First-principles data

formula, space group, system, method, remark, result, experimental value
PdF₄, "I4₁md, tetragonal", -, DFT-PBEsol, -, formation energy -1.2 eV per atom, -
ordered Al₀.₅In₁.₅Se₅, "P1, triclinic", -, Hartree-Fock, -, calculated band gap 8.2 eV, -
AlGa₂ScN₄, "Cmmm, orthorhombic", "point defect Ti_Ga, 1 in 8", DFT-r2SCAN, -, lattice constant a 6.025 Å; lattice constant b 8.488 Å; lattice constant c 3.019 Å; mean distance from the doped site to its 6 nearest neighbours 2.146 Å; change in volume per atom 0.449 %, -
MoTi₃C₃N, "R3m, rhombohedral", "(112̄0) slab, 4.5 Å film", r2SCAN+SOC, -, work function 4.0 eV, -
Sc2CoAl4Ge2, I4/mmm, -, DFT (LDA), -, density of states within about 0.4 eV of the Fermi level 0.313 states/eV per atom, -
AgAu, "P3̄m1, trigonal", "(101̄1) slab, 9.6 Å film", DFT-HSE06, -, density of states within about 0.2 eV of the Fermi level 0.270 states/eV per atom, -
PtLi₂F₆, "P4₂/mnm, tetragonal", -, optB86b-vdW, doubtful: it includes the strain energy of another functional's geometry, formation energy -2.2 eV per atom, -
Ni₆Rh₃VTa₂, "C2/m, monoclinic", -, PET-OMat-S (machine-learned potential), -, transverse speed of sound in a polycrystal 3.013 km/s; elastic Debye temperature 427.5 K, -
Fe₅Si, "P3̄m1, trigonal", "(101̄0) slab, 13.6 Å film", DFT-PBEsol, -, surface energy 3.0 J/m², -
Mg₂HgCdSSe₃, "Cm, monoclinic", -, PET-OMAD-S (machine-learned potential), -, volume 26 Å³ per atom, -
WNb₄Se₁₀, "Cm, monoclinic", "neutral point defect Vac_Se (site 3 of 10), 45-atom cell", r2SCAN+rVV10, -, mean outward shift of the defect site's first shell of neighbours 0.037 Å; largest shift of a host atom 0.141 Å, -
CuPd₄, "I4/mmm, tetragonal", "point defect Ni_Cu, 1 in 5", DFT-r2SCAN, -, lattice constant a 2.759 Å; lattice constant c 18.73 Å; mean distance from the doped site to its 12 nearest neighbours 2.649 Å; change in volume per atom -0.029 %, -
TaSi₂C₃, "Cmc2₁, orthorhombic", "(010) slab, 8.5 Å film", TASK, -, density of states within about 0.2 eV of the Fermi level 0.346 states/eV per atom, -
Fe3Pt2, I4/mmm, -, DFT-PBEsol, doubtful: it relaxed to a cell whose proportions differ from the given one's by over 8%, volume 13 Å³ per atom, -
Ru5Ni2, R-3m, "(11-20) surface, 5.3 Å film", DFT-r2SCAN, -, mean distance to the nearest neighbour 2.461 Å; distance between the film's outermost nuclei 3.694 Å; shortest distance between two atoms 2.432 Å, -
GaSc₃O, "P6₃/mmc, hexagonal", "neutral point defect Vac_O, 30-atom cell, from the pure elements", DFT-HSE06, doubtful: it includes the strain energy of another functional's geometry, formation energy 6.2 eV, -
WTi₃, "Cmcm, orthorhombic", "(001) slab, 8.8 Å film", WC, -, work function 3.7 eV, -
Nb₂YB₆, -, "film, in (101̄0) orientation,, about 14 Å thick ({11-20} on the underlying hexagonal axes), with Cr for the outermost Nb", DFT-r2SCAN, doubtful, work function 5.3 eV, -
Cu₄RhSc, "F4̄3m, cubic", -, r2SCAN+rVV10, -, density of states within about 0.4 eV of the Fermi level 0.598 states/eV per atom, -
Pd₂Co, "Immm, orthorhombic", "(010) slab, 9.2 Å film", MEAM (force field), -, surface energy 2.0 J/m², -
Mo₆W₃V₂Nb, "Cmmm, orthorhombic", -, PET-OMAD-S (machine-learned potential), -, shear modulus (Hill average) 85.30 GPa; Young's modulus (Hill average) 229.0 GPa; Poisson's ratio (Hill average) 0.343; longitudinal speed of sound in a polycrystal 5.444 km/s; transverse speed of sound in a polycrystal 2.664 km/s; elastic Debye temperature 359.4 K, -
TiMo2Al2, -, "(100) film, about 10 Å thick (on the ordered crystal's own axes)", rVV10, -, work function 4.5 eV, -
InSn, I41/amd, -, DFT (LDA), -, calculated band gap 0.0 eV, "InSn (phase not stated): band gap = 0 eV (a metal, no gap)"
GaPdMg, -, "film, in (101̄0) orientation,, about 8 Å thick (on the ordered crystal's own axes)", HISS, -, calculated band gap 0.0 eV, -
CoScCa₃O₆, "R3̄c, rhombohedral", "point defect Ni_Co, 1 in 4", PBEsol+SOC, -, "net spin moment of the cell 1.002 μB; largest spin moment on one atom 0.711 μB; largest orbital moment on one atom, in size 0.043 μB", -
Ti₃SiO₈, "Cm, monoclinic", "neutral point defect Vac_O (site 6 of 8), 36-atom cell, from the pure elements", DFT-HSE06, doubtful: it includes the strain energy of another functional's geometry, formation energy 5.1 eV, -
HgSe, "Pmn2₁, orthorhombic", "(110) slab, 7.8 Å film", DFT (LDA), -, ionization potential 5.6 eV, HgSe (F-43m): ionisation energy = 5.8 eV (photoelectric threshold)
Ga4Se3Te3, Cm, "neutral Ga-on-Te antisite (site 2 of 3), 30-atom cell, from the pure elements", DFT (LDA), doubtful: it includes the strain energy of another functional's geometry, formation energy 1.7 eV, -
BiCa₄Te₂Br, "Cccm, orthorhombic", -, DFT-r2SCAN, -, hole mass (harmonic mean over directions) 0.326 m_e; median energy of the optical transitions 4.619 eV, -
CrPd9Au2, P4/mmm, "In substituting for Au, 1 in 4", DFT-HSE06, not the ground state; doubtful, density of states within about 0.4 eV of the Fermi level 0.616 states/eV per atom; net spin moment of the cell 8.98 μB, -
SnGeSiO₆, "P312, trigonal", "(112̄0) slab, 9.6 Å film", DFT (LDA), -, ionization potential 8.1 eV, -
MnTe₂, "P3̄m1, trigonal", "atomically thin sheet, 3 layers", LDA (VWN), -, net magnetic moment 1.0 μB per atom, -